| formula | method | remark | result |
|---|---|---|---|
| isolated N2 molecule on free-standing monolayer 1H-MoS2 with two missing S atoms, one from each face and as near each other as the lattice allows | RPBE-D3(0) on r2SCAN+rVV10 geometries | r2SCAN+rVV10 missed its lab check on the few such cases measured; one such state, which may not be the lowest | E(chemisorbed) − E(free gas) -1.71 eV |
| one Ne atom on suspended graphene containing a double vacancy with its 4 rim C atoms replaced by N | rev-vdW-DF2 on r2SCAN+rVV10 geometries | r2SCAN+rVV10 missed its lab check on the few such cases measured; partly strain, at r2SCAN+rVV10's lattice constant | relative energy of the membrane-crossing TS (free gas + sheet = 0) 3.07 eV; permeation barrier from the physisorbed state 3.12 eV |
| one Ne atom on free-standing pristine monolayer InSe | r2SCAN+rVV10 | r2SCAN+rVV10 missed its lab check on the few such cases measured | relative energy of the membrane-crossing TS (free gas + sheet = 0) 2.26 eV; physisorption energy E_phys (negative if exothermic) -0.052 eV; energy in the potential well inside the pore with respect to the isolated gas species 0.81 eV; permeation barrier from the physisorbed state 2.31 eV; E(highest point of passage) − E(well inside the opening) 1.44 eV |
| single H2 molecule on suspended 1H-MoSe2 monolayer with one upper-face Se vacancy (V_Se) | rev-vdW-DF2 on r2SCAN+rVV10 geometries | r2SCAN+rVV10 missed its lab check on the few such cases measured; one such state, which may not be the lowest | energy relative to the free gas, dissociated and chemisorbed 0.165 eV |